Computed values

Crystal & Symmetry & Functional & Volume-normalised absorption cross-section of a small spherical particle in water over 400–700 nm [μm²/μm³] & Volume-normalised absorption cross-section of a small spherical particle in water over 700–1350 nm [μm²/μm³] \\
\hline
intermetallic IrCuZn & P3m1, no. 156 & r²SCAN & 13 & 4.4 \\
TaWAl2 & Pm & r²SCAN & 10 & 4.5 \\
Ta2Mo9 & C2/m & r²SCAN & 9.7 & 4.0 \\
TiPt6Zn & P4/mmm & r²SCAN & 7.9 & 3.1 \\
Sr2Pt4ZnIn3 & P-4m2 & r²SCAN & 27 & 5.2 \\
YPt2GeSi & P4/nmm & r²SCAN & 22 & 6.3 \\
VMoB & Pnma & r²SCAN & 10 & 3.7 \\
scandium iridium silicide (ScIr$_{2}$Si$_{4}$) & Pnma, no. 62 & r²SCAN & 11 & 6.4 \\
Pd4PtAu & P4/mmm & r²SCAN & 16 & 3.0 \\
CaHf4Ir5 & P4/mmm & r²SCAN & 18 & 6.5 \\
intermetallic SrMg$_{12}$ & I4/mmm, no. 139 & r²SCAN & 8.3 & 2.1 \\
La3Ge4 & Immm & r²SCAN & 13 & 6.4 \\
thulium ruthenium boride (TmRu$_{4}$B$_{4}$) & I4$_{1}$/acd, no. 142 & r²SCAN & 11 & 3.4 \\
intermetallic BaCu$_{2}$Ag & R$\bar{3}$m, no. 166 & r²SCAN & 26 & 6.6 \\
intermetallic MgPt$_{2}$ & Pnma, no. 62 & r²SCAN & 15 & 3.5 \\
ZrAgAu6 & C2/m & r²SCAN & 13 & 5.4 \\